We ran HSEsol on a monoclinic CoCu2(001) slab (P2/m) (18.5-Å-thick slab) (remark: doubtful: it includes the strain energy of another functional's geometry) and found that its surface energy γ is 1.91 J m-2.